Computed values

With r²SCAN+rVV10, we obtain for a surface Co atom (bonded to 9 Co, and to Br and Hf of the adsorbate; 0.1 Å above the adsorbate-free surface's top heavy atom; one of 2 alike) beside intact adsorbed HfBr4 on bare Co(0001) slab (areal coverage of 1.19 per square nanometer) a shortest Co–Co bond of 2.45 angstrom, a Co-Co bond length (max) of 2.50 angstrom, a substrate–adsorbate bond distance d(Co–Br) of 2.63 angstrom and a substrate–adsorbate bond distance d(Co–Hf) of 3.15 angstrom.